Simulation summary

BLYP predicts that Cl substituting for O in Sr5Bi2O2 (P4/mmm) (1 in 8) has a calculated largest gap near EF of 0.796 eV and a calculated electronic gap between occupied and empty levels of 0.000 eV.